Computed values

Calculations on an O atom (bonded to 3 Ga; 3.51 Å from the defect) at an O vacancy holding one H (charge +1; as H on metal; the missing O was bonded to 3 Ga; nearest metals Ga at 2.0 Å, Ga at 2.0 Å, Ga at 2.2 Å, Ga at 3.1 Å and Ga at 3.3 Å) in amorphous Ga₂O₃ with LAK on r2SCAN geometries (remark: such values missed their lab check; a learned potential made the glass) yield a quadrupole coupling C_Q of ¹⁷O of 5.61 MHz.
Calculations on an O atom (bonded to 1 In, 2 Ga and 1 Zn; 2.80 Å from the defect) at an O vacancy holding one H (charge +1; as H on metal; the missing O was bonded to 2 In and 1 Ga; nearest metals Ga at 1.9 Å, In at 1.9 Å, In at 2.5 Å, Ga at 2.9 Å and Zn at 3.0 Å) in amorphous multicomponent oxide with In, Ga and Zn cations in a mole ratio of 2:3:1 with LAK on r2SCAN geometries (remark: such values missed their lab check; a learned potential made the glass) yield a quadrupole coupling C_Q of ¹⁷O of 2.94 MHz.
Calculations on an O atom (bonded to 3 In; 2.80 Å from the defect) at an O vacancy holding one H (charge +1; as H on metal; the missing O was bonded to 4 In; nearest metals In at 2.1 Å, In at 2.1 Å, In at 2.5 Å, In at 2.9 Å and Zn at 3.7 Å) in amorphous multicomponent oxide with In, Ga and Zn cations in a mole ratio of 10:1:1 with LAK on r2SCAN geometries (remark: such values missed their lab check; a learned potential made the glass; the sign means little, as η is near 1) yield a quadrupole coupling C_Q of ¹⁷O of -2.75 MHz.
With r²SCAN, we obtain for an O atom (bonded to 1 In and 2 Ga; 2.55 Å from the defect) at an O vacancy with one H 2.3 Å away (charge -1; as H on metal; the missing O was bonded to 1 In and 3 Ga; the metals nearest to the vacant site are Ga at 1.6 Å, Ga at 1.7 Å, Ga at 2.3 Å, In at 2.7 Å and Ga at 3.3 Å) in a-In-Ga-O (cation ratio In:Ga = 1:2) (remark: such values missed their lab check; a learned potential made the glass; metals trap two of the electrons, and in HSE06 such forms are almost never as stable as charge +1) a quadrupole coupling C_Q of ¹⁷O of 5.43 MHz and a field-gradient asymmetry η of 0.79.
Calculations on an O atom (bonded to 2 In and 1 Ga at 1.87 to 2.10 Å) (the higher in coupling of 2 such) in a-In-Ga-O (cation ratio In:Ga = 2:1) (defect-free quenched configuration #6) with r2SCAN with semicore states (remark: such values missed their lab check; a learned potential made the glass) yield a quadrupole coupling C_Q of ¹⁷O of 4.63 MHz.
With r2SCAN with semicore states, we obtain for an O atom (bonded to 4 Zn at 1.95 to 2.03 Å) (the higher in coupling of 2 such) in amorphous Ga-Zn oxide (Ga:Zn = 1:5) (defect-free, quenched sample 7) (remark: such values missed their lab check; a learned potential made the glass) a quadrupole coupling C_Q of ¹⁷O of 2.81 MHz.
Calculations on an O atom (bonded to 3 In and 1 Zn; 3.33 Å from the defect) at an O vacancy holding one H (charge +1; as H on metal; the missing O was bonded to 1 Ga and 2 Zn; nearest metals Ga at 1.8 Å, Zn at 1.9 Å, Zn at 2.1 Å, Zn at 2.9 Å and Ga at 3.3 Å) in amorphous multicomponent oxide with In, Ga and Zn cations in a mole ratio of 2:1:3 with HSE06 on r2SCAN geometries (remark: such values missed their lab check; a learned potential made the glass) yield a quadrupole coupling C_Q of ¹⁷O of 3.63 MHz.
Calculations on an O atom (bonded to 3 In; 3.33 Å from the defect) at interstitial H (charge -1; as a hydroxyl; nearest metals Ga at 2.5 Å, In at 2.7 Å, In at 2.9 Å, In at 2.9 Å and In at 3.0 Å) in amorphous multicomponent oxide with In, Ga and Zn cations in a mole ratio of 3:2:1 with HSE06 on r2SCAN geometries (remark: such values missed their lab check; a learned potential made the glass; it may ionize in a larger cell; metals trap two of the electrons, and in HSE06 such forms are almost never as stable as charge +1; includes a lasting rearrangement of the glass) yield a quadrupole coupling C_Q of ¹⁷O of 5.76 MHz.
Calculations on an O atom (bonded to 1 In, 1 Ga and 2 Zn; 2.79 Å from the defect) at interstitial H (charge -1; as H on metal; nearest metals In at 1.8 Å, Zn at 1.9 Å, Zn at 2.5 Å, Zn at 3.0 Å and Zn at 3.0 Å) in amorphous multicomponent oxide with In, Ga and Zn cations in a mole ratio of 1:3:6 with r²SCAN (remark: such values missed their lab check; a learned potential made the glass; usually not the lowest form at this charge) yield a quadrupole coupling C_Q of ¹⁷O of 3.37 MHz and a field-gradient asymmetry η of 0.51.
Calculations on an O atom (bonded to 2 In and 1 Zn at 1.93 to 2.22 Å) in a-In-Zn-O (cation ratio In:Zn = 2:1) (defect-free quenched configuration #4) with r2SCAN with semicore states (remark: such values missed their lab check; a learned potential made the glass) yield a quadrupole coupling C_Q of ¹⁷O of 4.02 MHz.
With LAK on r2SCAN geometries, we obtain for an O atom (bonded to 2 Ga and 1 Zn at 1.81 to 2.06 Å) in a-Ga-Zn-O (cation ratio Ga:Zn = 2:1) (defect-free quenched configuration #8) (remark: such values missed their lab check; a learned potential made the glass) a quadrupole coupling C_Q of ¹⁷O of 4.47 MHz.
With r²SCAN, we obtain for an O atom (bonded to 3 In and 1 Ga; 2.87 Å from the defect) at an O vacancy (charge 0; the missing O was bonded to 4 In; nearest metals In at 1.8 Å, In at 2.1 Å, In at 2.4 Å, In at 2.6 Å and In at 3.8 Å) in amorphous In-Ga-Zn oxide (In:Ga:Zn = 3:1:1) (remark: such values missed their lab check; a learned potential made the glass) a quadrupole coupling C_Q of ¹⁷O of -2.82 MHz and a field-gradient asymmetry η of 0.16.
Calculations on an O atom (bonded to 2 In and 1 Ga; 2.46 Å from the defect) at an O vacancy with one H 3.3 Å away (charge -1; as H on metal; the missing O was bonded to 1 In and 2 Ga; the metals nearest to the vacant site are In at 1.5 Å, Ga at 1.7 Å, Ga at 2.7 Å, Ga at 3.5 Å and In at 3.7 Å) in a-In-Ga-O (cation ratio In:Ga = 1:1) with HSE06 on r2SCAN geometries (remark: such values missed their lab check; a learned potential made the glass; metals trap two of the electrons, and in HSE06 such forms are almost never as stable as charge +1) yield a quadrupole coupling C_Q of ¹⁷O of 4.82 MHz.
Calculations on an O atom (neighbours In at 2.11 Å (which has 5 O), In at 2.21 Å (6 O), In at 2.36 Å (6 O), In at 2.45 Å (4 O); 3.62 Å from the defect) at an O vacancy holding one H (charge -1; as H on metal; the missing O was bonded to 1 In and 2 Ga; nearest metals Ga at 1.6 Å, In at 1.7 Å, Ga at 2.1 Å, In at 3.5 Å and In at 3.6 Å) in amorphous multicomponent oxide with In, Ga and Zn cations in a mole ratio of 4:1:1 with HSE06 on r2SCAN geometries (remark: such values missed their lab check; a learned potential made the glass; it may ionize in a larger cell; metals trap two of the electrons, and in HSE06 such forms are almost never as stable as charge +1) yield a quadrupole coupling C_Q of ¹⁷O of -1.92 MHz and a field-gradient asymmetry η of 0.67.
Calculations on an O atom (bonded to 4 Zn; 3.53 Å from the defect) at interstitial H (charge -1; as H on metal; nearest metals Zn at 1.7 Å, Zn at 1.8 Å, Zn at 1.9 Å, Zn at 2.6 Å and Zn at 3.3 Å) in amorphous Ga-Zn oxide (Ga:Zn = 1:2) with HSE06 on r2SCAN geometries (remark: such values missed their lab check; a learned potential made the glass; usually not the lowest form at this charge) yield a quadrupole coupling C_Q of ¹⁷O of -2.80 MHz.
Calculations on an O atom (bonded to 2 Ga; 3.73 Å from the defect) at interstitial H (charge -1; as a hydroxyl; nearest metals Ga at 2.4 Å, Ga at 2.5 Å, Ga at 2.8 Å, Ga at 3.0 Å and Ga at 3.2 Å) in a-Ga-Zn-O (cation ratio Ga:Zn = 5:1) with LAK on r2SCAN geometries (remark: such values missed their lab check; a learned potential made the glass; metals trap two of the electrons; includes a lasting rearrangement of the glass) yield a quadrupole coupling C_Q of ¹⁷O of 4.13 MHz.